Zr4Rh (I4/m) / r²SCAN / CIELAB lightness 81 / a* 0.00 / b* value 5 / CIELAB chroma C* 5
Cu2Cs2SeS (Amm2, no. 38) / r2SCAN+rVV10 / m_e* 0.38 m_e
CrAgF4 (Cmmm, no. 65) / r2SCAN+U shifted to the HSE06 gap / photon energy hν at the 1 per micron onset of direct absorption 4.23 eV / theoretical absorption onset relative to the band gap 0.37 eV / photon energy hν at the 10 per micron onset of direct absorption 4.71 eV / direct contribution to the absorption coefficient at 589 nm 0.00 per μm / η_max of an ideal 0.5 μm thick solar cell (direct transitions only) 0.0 %
CaRuPF (P4/nmm) / r²SCAN / volume-normalised absorption cross-section of a small spherical particle in water over 400–700 nm 14 μm²/μm³ / volume-normalised absorption cross-section of a small spherical particle in water over 700–1350 nm 3.8 μm²/μm³
BeK2SiSe4 (Fddd, no. 70) / r2SCAN+rVV10 / minimum Be–Se interatomic distance 2.26 Å / minimum Si–Se interatomic distance 2.26 Å / minimum K–Se interatomic distance 3.49 Å
Ga2AgSc2 (P4/mbm, no. 127) / r²SCAN / orbital-resolved DOS at E_F for Sc 3d (eV⁻¹ per Sc atom) 0.98 / orbital-resolved DOS at E_F for Ag 4d (eV⁻¹ per Ag atom) 0.089 / orbital-resolved DOS at E_F for Ga 4s (eV⁻¹ per Ga atom) 0.029 / orbital-resolved DOS at E_F for Ga 4p (eV⁻¹ per Ga atom) 0.31
SnScLa (I4/mmm, no. 139) / r²SCAN / unscreened Drude plasma energy 1.83 eV / minimum unscreened plasma energy over polarizations 1.36 eV / lowest bulk plasmon energy 12.77 eV / solar absorptance α_s (opaque) 53 % / visible light transmittance of a 10 nm film 31 % / hyperbolic spectral bandwidth Δ(ħω) 0.00 eV
UBa2Rb3O6 (C2/m, no. 12) / r2SCAN+U / DOS effective mass m_d* of the conduction band 3.4 m_e / effective density of states in the conduction band at 300 K 1.6e+20 cm⁻³ / energy offset of the next same-spin conduction band 0.15 eV / absolute energy difference between the majority- and minority-spin conduction band edges 0.01 eV / m_h* (DOS) 18 m_e / effective DOS N_v (T = 300 K) 1.9e+21 cm⁻³
ReNa2O3 (P63/mcm, no. 193) / r²SCAN / mean atomic volume 13.5 Å^3/atom
InLaSb2 (P4/mmm, no. 123) / r2SCAN+rVV10 / number of 5p electrons per indium atom in filled states 1.7 / number of 5s electrons per antimony atom in filled states 1.6 / centroid of the occupied Sb 5s PDOS (E_F = 0) -9.18 eV / number of 5p electrons per antimony atom in filled states 3.2 / centroid of the occupied Sb 5p PDOS (E_F = 0) -2.76 eV
NdYbSe3 (Cmcm) / r2SCAN+rVV10 / enthalpy of formation -2.06 eV atom⁻¹
Mg2TaPt9 (P4/mmm) / r²SCAN / CIELAB lightness 84 / a* -3 / b* value 0.00 / CIELAB chroma C* 3
CoPO4 (I-4, no. 82) / r2SCAN+U / minimum P–O interatomic distance 1.54 Å / minimum Co–O interatomic distance 1.85 Å
C16H20Br6N6O2Re (P-1, no. 2) / r2SCAN+rVV10 / θ_CW 1.1 K
VSrKSe4 (P21/m, no. 11) / r2SCAN+SOC / VB spin splitting 0.00 meV / linear spin-splitting coefficient for holes 0.00 eV Å / spin-orbit-induced spin splitting in the conduction band 0.00 meV / CB spin-splitting coefficient α 0.00 eV Å
GaScGe (Cmcm, no. 63) / r²SCAN / volume-normalised absorption cross-section of a small spherical particle in water over 400–700 nm 14 μm²/μm³ / volume-normalised absorption cross-section of a small spherical particle in water over 700–1350 nm 4.8 μm²/μm³